Computed values

We ran HSE06 on r2SCAN geometries on a Ga atom (bonded to 6 O at 1.95 to 2.13 Å) in amorphous form of Ga₂O₃ (melt-quench model no. 8, without defects) (remark: such values missed their lab check; a learned potential made the glass) and found that its ⁷¹Ga NMR quadrupolar coupling parameter C_Q is 15.8 MHz.
When a Ga atom (bonded to 4 O; 3.65 Å from the defect) at an O vacancy (charge 0; the missing O was bonded to 2 Ga and 2 Zn; nearest metals Zn at 2.1 Å, Ga at 2.2 Å, Ga at 2.2 Å, Zn at 2.3 Å and Ga at 3.5 Å) in non-crystalline Ga-Zn oxide of metal composition Ga:Zn = 2:1 is calculated with HSE06 on r2SCAN geometries (remark: such values missed their lab check; a learned potential made the glass), the ⁷¹Ga NMR quadrupolar coupling parameter C_Q is -12.8 MHz.